Calculated properties

1. HF adsorbate on the clean (10-10) surface of ruthenium, molecularly adsorbed at 1.09 per nm²: r2SCAN+rVV10 (remark: this method missed its lab check) adsorption energy (negative if bound) -0.48 eV
2. SiH3(NMe2) adsorbed on aminated monoclinic HfO2(001), with 3.8 bridging NH2 and 3.8 bridging OH per nm², molecularly adsorbed at 0.95 per nm²: rev-vdW-DF2//r2SCAN+rVV10 (remark: not checked against measurements; the surface is metastable, as it has a lower form) adsorption energy (negative if bound) -0.48 eV
3. CHF3 adsorbed on α-cristobalite SiO2(101) with 4.9 Si-CH3 per nm², coverage 0.61 per nm², intact: ωB97M-V//r2SCAN+rVV10 (remark: not checked against measurements) adsorption energy (negative if bound) -0.28 eV
4. WF6 on hydroxylated α-Al2O3(0001) with 15.3 bridging OH per nm², molecularly adsorbed at 0.73 per nm²: RPA+rSE@PBEsol//r2SCAN+rVV10 (remark: not checked against measurements; a bond of the surface opens) adsorption energy (negative if bound) -0.72 eV
5. adsorbed Al(CH3CH(CH3)O)I2 on γ-TiAl(110) with Al termination: RPBE//rev-vdW-DF2 (remark: the same calculation in rev-vdW-DF2 missed its lab check; some starts fell apart, so it may be short-lived) adsorption energy (negative if bound) -1.51 eV, formation energy (against Al(s), CH4(g), H2O(g), HI(g) and H2(g)) -1.36 eV
6. Cl* on clean Si(100) (asymmetric-dimer p(2×2) phase), 0.85 adsorbates per nm²: rev-vdW-DF2//r2SCAN+rVV10 (remark: the same calculation in r2SCAN+rVV10 missed its lab check) adsorption energy (negative if bound) -3.83 eV, adsorption energy (against half a free Cl2 molecule) -2.42 eV
7. HfCl4 adsorbate on the clean (110) surface of molybdenum, molecularly adsorbed at 0.89 per nm²: r2SCAN+rVV10 (remark: this method missed its lab check) adsorption energy (negative if bound) -3.23 eV
8. InCl3 adsorbed on hydroxylated wurtzite ZnO(10-10), with 3.0 terminal OH, 3.0 bridging OH and 3.0 H2O per nm², coverage 0.75 per nm², intact: HSE06-D3//r2SCAN+rVV10 (remark: not checked against measurements; counts from the monomer, though the vapour can be largely dimers; a bond of the surface opens) adsorption energy (negative if bound) -2.26 eV
9. O3 adsorbed on Rh(111) precovered with 9.9 O per nm², 1.01 nm² cell: optB88-vdW//rev-vdW-DF2 (remark: the same calculation in rev-vdW-DF2 missed its lab check on clean surfaces; the layer rearranges into a higher form than its reference, and a lower one may exist; it may split as it lands; the search may have missed a lower arrangement of the layer) adsorption energy (negative if bound) -1.28 eV
10. NO adsorbate on the clean (111) surface of copper, molecularly adsorbed at 1.14 per nm²: rev-vdW-DF2 (remark: the same calculation in r2SCAN+rVV10 missed its lab check) adsorption energy (negative if bound) -1.25 eV
11. HfCl4/β-Si3N4(10-10) (clean surface), molecularly adsorbed at 0.76 per nm²: rev-vdW-DF2//r2SCAN+rVV10 (remark: not checked against measurements; partly dissociated, with a bond stretched by over 18%; at best metastable, as a reacted form is lower in r2SCAN+rVV10) adsorption energy (negative if bound) -1.83 eV